Simulation summary

1. Cr3MoO12 in I4mm: RPBE (remark: doubtful: it relaxed to a cell whose proportions differ from the given one's by over 8%) volume 16.5 Å³ per atom